First-principles data

We ran HISS on the (110) face of Fr2RbLuF6 (Fm-3m, #225) (6.8-Å-thick slab) and found that its ionization energy is 8.93 eV.

When the (010) surface of NbCoP (Pnma) (3.6 Å film) is calculated with PBEsol+DMFT, the calculated band gap is 0.00 eV.